Calculated properties

r²SCAN+rVV10 run on polar orthorhombic (Pca21) HfO2 with Ce on 12.5% of the cation sites, (111) film at -2% biaxial strain, one quasi-random Hf28Ce4O64 cell finished: mean Bader charge of Ce = 2.41 e, mean Bader charge of Hf = 2.73 e, mean Bader charge of O = -1.34 e
r²SCAN+rVV10 run on one Cl2 molecule on free-standing nanoporous graphene (one C6 ring removed, 6 edge atoms each passivated by one H), in its physisorption well (remark: the molecule can also react with the sheet) finished: Cl-Cl bond length in the molecule = 2.012 Å, largest displacement of an atom of the sheet = 0.40 Å, net spin moment = 0.00 μB
HSE run on a Si vacancy near the interface of SiO2 on Si0.75Ge0.25(001) strained to Si, 2.0 Å into the Si0.75Ge0.25 from interface 2, at a site bonded to 4 Si (remark: one site in one model; one charge is only metastable; the defect moves or rebonds away from this site; includes a wider rearrangement of the stack; not converged with the cell's size; this method missed its lab check; includes rebonding) finished: vertical level above valence band of Si0.75Ge0.25 (charge -1 to 0) = 0.13 eV, relaxation energy after the vertical transition (charge -1 to 0) = 1.15 eV, mass-weighted displacement ΔQ between the charge states (0/-1) = 5.5 amu^½ Å
ωB97M-V//ωB97X-D3(BJ) run on gas-phase abstraction pathway from RuF5 + SiCl3 to RuF4 + SiCl3F (remark: this method missed its lab check on transition metals' reaction enthalpies) finished: reaction enthalpy at 298 K = -412.7 kJ/mol, Gibbs energy of reaction at 100 °C and 1 bar = -410.4 kJ/mol, Gibbs energy of reaction at 200 °C and 1 bar = -409.6 kJ/mol, Gibbs energy of reaction at 300 °C and 1 bar = -408.7 kJ/mol, Gibbs energy of reaction at 400 °C and 1 bar = -407.8 kJ/mol
PBE0-D3(BJ)/SMD//B3LYP-D4 run on the aqueous cleavage of the Si-O bond of Si(OH)2-O in the ring Si(OH)2O(Si(OH)2O) (a cluster model of strained SiO2) by H3PO4, 3 further explicit waters, etchant at 1 mol/L, associative path (remark: this method missed its lab check; in ωB97M-V/SMD it lies below a neighboring minimum, so is no barrier from that side; a structure keeps a stray imaginary mode) finished: Gibbs energy of the first transition state relative to the separated reactants (Si-O forms, 25 °C) = 14.2 kJ/mol
PBE0-D3(BJ) on r²SCAN+rVV10 geometries run on Ta2O5 in non-crystalline form, reaction Ta-O + NH3 → Ta-NH2 + H-O of one molecule with one Ta-O bond, at one 1.92 Å bond picked for a low product, with the attacked Ta bonded to 5 O, and the leaving O to 2 Ta at an angle of 153° to the bond (remark: the same calculation in r2SCAN+rVV10 missed its lab check on reaction energies; a learned potential made the glass; other bonds change too; the search is unsure in glasses with a metal; the attacked bond doesn't fully break) finished: reaction energy (from the free gas and the empty glass, negative if favourable) = -0.68 eV
rev-vdW-DF2 run on SiCl2 on the Si-terminated (111) surface of NiSi2 (remark: this method missed its lab check on binding energies) finished: harmonic free energy of adsorption at 10 Pa (200 °C) = -0.45 eV, harmonic free energy of adsorption at 10 Pa (300 °C) = -0.20 eV, harmonic free energy of adsorption at 10 Pa (400 °C) = 0.05 eV
ωB97X-D3(BJ) run on the transition state of the gas-phase silylation Mo(CH2CHCH2)Cp(CO)2 + SiH4 → Mo(SiH3)Cp(CO)2 + CH3CHCH2, singlet path finished: Mo-C distance (breaking bond) = 2.38 Å, Mo-C Mayer bond order (breaking bond) = 0.75, H-Si distance (breaking bond) = 1.79 Å, H-Si Mayer bond order (breaking bond) = 0.35, Mo-Si distance (forming bond) = 2.58 Å, Mo-Si Mayer bond order (forming bond) = 0.64
r²SCAN-D4//ωB97X-D3(BJ) run on the gas-phase dissociative ionization e⁻ + TaCl3(NMe2) → TaCl2(NMe2)⁺ + Cl + 2 e⁻ (remark: not checked against measurements) finished: thermochemical threshold energy at 0 K = 11.03 eV
transition-state theory on CCSD(T)//PBE0-D3(BJ) run on the gas-phase reaction Zr(NEt2)(OMe)3 → Zr(NHEt)(OMe)3 + C2H4 (remark: not checked against measurements) finished: log10 of the high-pressure rate constant in s⁻¹ (200 °C) = -17.1, log10 of the high-pressure rate constant in s⁻¹ (300 °C) = -11.8, log10 of the high-pressure rate constant in s⁻¹ (400 °C) = -8.0
RPBE on r²SCAN+rVV10 geometries run on Mo adatom on free-standing 1L 1H-WS2 with a V_W + 3V_S defect complex of adjacent sites, cut from the upper face (remark: the same calculation in r2SCAN+rVV10 missed its lab check) finished: binding energy (at its deepest site, against the free atom, positive if bound) = 7.10 eV, energy relative to an adatom on the pristine sheet (at its deepest site) = -6.78 eV
LAK + Boltzmann transport with a constant relaxation time run on cubic YPb3 (Pm-3m, no. 221), r2SCAN structure (remark: the same calculation in r2SCAN missed its lab check on Hall coefficients for a constant mean free path) finished: ordinary weak-field Hall coefficient at 295 K (negative if electron-like) = 0.430 ×10⁻¹⁰ m³/C
HSE06 (partly with r²SCAN force constants) + T-matrix and Boltzmann transport run on zinc blende GaAs, Er substituting for Ga (Er_Ga), neutral, 1e20 defects/cm³ (remark: the same calculation in r2SCAN missed its lab check; from a small supercell, whose images affect the defect strongly) finished: lattice thermal conductivity at 300 K (free paths limited by boundaries to 20 nm) = 5.53 W/(m K), lattice thermal conductivity at 300 K (free paths limited by boundaries to 100 nm) = 10.1 W/(m K), lattice thermal conductivity at 300 K (free paths limited by boundaries to 1000 nm) = 15.3 W/(m K)
scalar-relativistic MP2 run on Kr + Sn system (two neutral atoms in free space), lowest electronic state found, head-on collision, by centre-of-mass energy (remark: not checked against measurements) finished: distance of closest approach (at 1 eV) = 2.441 Å, distance of closest approach (at 3 eV) = 2.159 Å, distance of closest approach (at 10 eV) = 1.829 Å, distance of closest approach (at 30 eV) = 1.525 Å, distance of closest approach (at 100 eV) = 1.195 Å, distance of closest approach (at 300 eV) = 0.930 Å
HSE06 on r²SCAN+rVV10 geometries run on sphalerite-type AlN with B occupying 25% of the cation sublattice, stress-free, one quasi-random Al36B12N48 cell (remark: not checked against measurements) finished: highest filled level relative to the wurtzite phase's (aligned at the anions) = -0.15 eV, lowest empty level relative to the wurtzite phase's (aligned at the anions) = -1.68 eV
HSE06 on r²SCAN geometries run on Ge-doped InGaZnO4 (R3m, 11.1% of In sites substituted, 1.4×10²¹ cm⁻³), crystal with Ga and Zn in separate layers, periodic array of neutral dopants, at the undoped r2SCAN lattice, no spin-orbit coupling (remark: not checked against measurements) finished: shift of the valence band edge on doping (aligned at the host's cores) = 0.016 eV, spectral weight kept by the valence band edge = 98 %, share of the valence band edge on Ge = 0.0 %, shift of the conduction band edge on doping (aligned at the host's cores) = -0.298 eV, spectral weight kept by the conduction band edge = 97 %, share of the conduction band edge on Ge = 4.1 %
r²SCAN run on am-InGaZnO4, O atom (bonded to 2 In and 2 Zn; 3.12 Å from the defect) at interstitial H (charge +1; as a hydroxyl; nearest metals Zn at 2.2 Å, In at 2.5 Å, In at 2.6 Å, Ga at 2.6 Å and In at 2.7 Å) (remark: not checked against measurements; a learned potential made the glass; without the cell's charged background, about 0.2 eV higher per unit of positive charge; with the core hole its sign may differ) finished: initial-state O 1s binding-energy shift (relative to its element's mean in the defect-free film) = 0.12 eV, initial-state O 1s binding-energy shift (relative to the same atom without the defect) = 0.04 eV
HSE run on w-AlN, B–vacancy complex (B_Al–V_Al), charge 0, spin 3/2, about C1 symmetry, nucleus: Al with 4 N at 1.86 to 1.91 Å, 5.28 Å from the atom with the most spin (remark: the isotropic part lacks core polarization) finished: principal ²⁷Al hyperfine value (smallest in size) = -8.05 MHz, principal ²⁷Al hyperfine value (middle in size) = -8.86 MHz, principal ²⁷Al hyperfine value (largest in size) = -9.06 MHz
rev-vdW-DF2 run on Al(Me-amd)Cl adsorbed on Al-terminated θ-CuAl2(001), Me-amd: N,N'-dimethylacetamidinate (remark: this method missed its lab check) finished: formation energy (against Al(s), CH4(g), NH3(g), HCl(g) and H2(g)) = 0.66 eV
HSE06 on r²SCAN geometries run on a-InGaZnO (In:Ga:Zn = 1:3:6), Ga atom (bonded to 4 O; 3.65 Å from the defect) at interstitial H (charge -1; as a hydroxyl; nearest metals Ga at 2.4 Å, Zn at 2.6 Å, In at 2.7 Å, In at 2.7 Å and Zn at 3.0 Å) (remark: such values missed their lab check; a learned potential made the glass; metals trap two of the electrons, and in HSE06 such forms are almost never as stable as charge +1) finished: quadrupole coupling C_Q of ⁷¹Ga = 23.9 MHz
r²SCAN+rVV10//rev-vdW-DF2 run on CH3CH2CH2(ads) → CH3CH2CH(ads) + H(ads) on the Ni(111) surface (remark: the same calculation in rev-vdW-DF2 missed its lab check) finished: activation barrier from the adsorbed reactant = 0.48 eV
transition-state theory on r²SCAN+rVV10 run on bare Co(0001), HfCl4 adsorbed on a full inhibitor layer of 3-hexyne (bound by hexyne → C6H9* + ½ H2; 3.4 per nm²), 1.47 nm² cell, gas at 10 Pa (remark: not checked against measurements; with estimated vibrations) finished: log10 of the equilibrium fractional coverage by the intact molecule, ignoring reactions (250 °C) = -9.4
HSE06 ΔSCF on r²SCAN+rVV10 geometries run on Si(100)-(2×1):H,NH2 with one of each on every dimer and all NH2 along the same edge of the row, Cl atom (no bond to the surface; accepting 2 H bonds from N) of reacted HCl (split into Cl (with no bond to the surface) and H (on N)), coverage 0.85 per nm² (remark: not checked against measurements; other products may be lower) finished: core-level Cl 2p3/2 binding-energy shift (relative to Cl bonded to H in gaseous HCl) = -6.25 eV
LC-ωPBE-D3(BJ)/SMD//B3LYP-D4 run on Si–N bond cleavage in Si(OSiH3)3-NHSiH3 (silicon oxynitride cluster model) by H2O in aqueous solution, 3 further explicit waters, in pure water, associative path (remark: this method missed its lab check) finished: Gibbs energy of the fourth transition state relative to the separated reactants (Si-N breaks, 25 °C) = 27.6 kJ/mol, Gibbs energy of the product complex relative to the separated reactants (25 °C) = -3.4 kJ/mol